| Formula | Symmetry | System | Functional | Remark | Result |
|---|---|---|---|---|---|
| NH$_{2}$ adlayer on the Al/Cu-terminated (101) surface of θ-CuAl$_{2}$ | - | 1.41 nm² surface supercell | rev-vdW-DF2 | not checked against measurements; at best metastable in rev-vdW-DF2; may be far too high, as forms that rebuild the surface were set aside | adsorbate formation energy averaged over the layer, 11.4 nm⁻², with chemical potentials set by NH$_{3}$(g) and H$_{2}$(g) -0.57 eV; adsorbate formation energy averaged over the layer, 12.8 nm⁻², with chemical potentials set by NH$_{3}$(g) and H$_{2}$(g) -0.39 eV |
| V_O + F near the interface of amorphous SiO$_{2}$ on beta-Ga$_{2}$O$_{3}$(-201) | - | at a depth of 1.0 Å inside the β-Ga$_{2}$O$_{3}$, measured from interface 1 | DFT-HSE06 | one site in one model | total spin magnetic moment (q = +1) 0.00 μ_B; shortest bond distance from the F atom, to a neighbouring Si, charge state +1 1.634 Å; q$_{IAO}$(F), charge state +1 -0.49 e |
| amorphous phase of In-Ga-Zn-O with 4:1:1 cation stoichiometry | - | O atom (neighbours In at 2.03 Å (which has 4 O), Zn at 2.07 Å (5 O), In at 2.08 Å (5 O); 2.81 Å from the defect) at an O vacancy (charge 0; the missing O was bonded to 4 In; nearest metals In at 2.0 Å, In at 2.1 Å, In at 2.5 Å, In at 2.7 Å and Ga at 3.4 Å), 1 eV smearing, energy calibration from the experimental ZnO peak position | r2SCAN with half a core hole | not checked against measurements; a learned potential made the glass | O K-edge absorption cross section at the 1st of 3 peaks 1.00 Mb; peak absorption cross section at the oxygen K edge (2nd peak out of 3) 0.73 Mb; σ$_{abs}$ at the 3rd of 3 O K-edge peaks 0.53 Mb |
| (111) BaF$_{2}$ | - | reaction Ba(NMe2)2* → Ba vacancy + Ba(NMe2)2(g) at a top Ba atom (originally bonded to 7 F), surface unit cell of 1.48 nm² | ωB97M-V//r2SCAN+rVV10 | not checked against measurements | energy to desorb the etch product 5.27 eV |
| amorphous gallium zinc oxide with an atomic Ga:Zn ratio of 1:5 | - | Zn atom (neighbours O at 1.93, 1.99, 2.03 and 2.05 Å; nearest metal Zn at 2.79 Å; 2.67 Å from the defect) at an O vacancy holding one H (charge 0; as H on metal; the missing O was bonded to 1 Ga and 2 Zn; nearest metals Zn at 1.8 Å, Zn at 2.1 Å, Zn at 2.7 Å, Ga at 2.7 Å and Zn at 2.8 Å) | LAK on r2SCAN geometries | a learned potential made the glass; this form is never the stable one in HSE06 | local s spin magnetization inside the PAW sphere 0.003 electrons; atomic p spin population (PAW sphere) 0.002 electrons; n$_{d}$↑ − n$_{d}$↓ in the atom's PAW sphere 0.003 electrons |
| alpha-quartz SiO$_{2}$ | P3$_{2}$21 | substitutional Al impurity at the Si site adjacent to a substitutional As impurity at the Si site, overall spin moment 0 μB when the defect charge is 0, 1 μB when it is -1 | DD-r2SCAN | one charge is never the lowest (negative U) | trap level E$_{t}$ − E$_{v}$ (0/-) 7.48 eV; trap depth E$_{c}$ − E$_{t}$ (0/-) 3.10 eV |
| amorphous indium zinc oxide with an atomic In:Zn ratio of 1:1 | - | In atom (bonded to 6 O; 3.46 Å from the defect) at interstitial H (charge -1; as H on metal; nearest metals In at 1.9 Å, In at 2.0 Å, In at 2.6 Å, In at 3.2 Å and In at 3.5 Å) | DFT-r2SCAN | such values missed their lab check, which had only other elements; a learned potential made the glass; usually not the lowest form at this charge | ¹¹⁵In quadrupole coupling C_Q (eQV_zz/h) 156 MHz; quadrupolar asymmetry parameter η$_{Q}$ 0.52 |
| otherwise clean Si(001)-(2×1) surface | - | reaction F* + H* → HF(g) (recombinative desorption) at facing atoms of two dimer rows (Si-F and Si-H), surface cell area 2.36 nm² | RPBE//r2SCAN+rVV10 | not checked against measurements; a state with two lone dangling bonds may have a lower, spin-polarized form | reaction energy including product desorption 2.14 eV; pre-desorption reaction energy (to adsorbed products) 2.02 eV; desorption energy of the gaseous product 0.13 eV |
| Ru(0001) (clean surface) | - | ordered monolayer of the phosphonic acid C18H39O3P (R-PO(OH)2 → RPO3* + H2, R = octadecyl), 3.97 molecules/nm², 1 per cell | rev-vdW-DF2 | - | N$_{gauche}$ in the tails 0 per cell; average number of bonds formed with the substrate 3 per molecule; average O–Ru bond length (molecule–surface) 2.05 Å |
| GaN | - | substitutional Ca impurity at the Ga site adjacent to a substitutional Fe impurity at the Ga site, ground-state structure at each charge state q | HSEsol | not checked against measurements | V$_{rel}$ (q = +1, E$_{F}$ = VBM) 10.7 Å^3; relaxation volume ΔV$_{rel}$ of the +1 charge state, Fermi energy at the conduction band edge 16.6 Å^3; strain derivative of the defect formation energy, dE_f/dε, for biaxial tension in the (001) plane, q = +1, E$_{F}$ at the VBM -295 meV/%; strain sensitivity of the defect formation energy under [100] uniaxial tensile stress, signed minimum over orientations (q = +1, Fermi level at VBM) -108 meV/%; max. dE_f/dε over orientations (uniaxial stress ∥ [100], tensile ε > 0, q = +1, E$_{F}$ = E$_{VBM}$) -95 meV/% |
| adsorbate-free Al (111) facet | - | C atom (in C6H14N; bonded to 3 H and C; one of 4 alike) of the adsorbed product of the step SiH3(NiPr2) → SiH3* + NiPr2*, 0.91 nm⁻² coverage | RPBE ΔSCF on r2SCAN+rVV10 geometries | not checked against measurements; the product may have lower forms | vacuum-referenced C 1s binding-energy shift (work function of the adsorbate-free surface added) vs. gas-phase SiH$_{3}$(NiPr$_{2}$) (C bonded to 3 H and C) -1.65 eV |
| IrO2 | P42/mnm | Sn on Ir's site | PBEsol on r2SCAN geometries | not checked against measurements | heat of solution of tin (references: bulk Sn and bulk Ir) -1.90 eV |